Calculated properties

| formula | system | theory | core-level Ag 3d5/2 binding energy (from the Fermi level, calibrated to one measured line) [eV] | core-level Ag 3d5/2 binding-energy shift (relative to the substrate's own line) [eV] |
|---|---|---|---|---|
| bare (111)-oriented silver surface | surface Ag atom (bonded to 12 Ag; 2.3 Å below the surface's top heavy atom; one of 16 alike) | RPBE ΔSCF on r2SCAN+rVV10 geometries | 368.37 | 0.06 |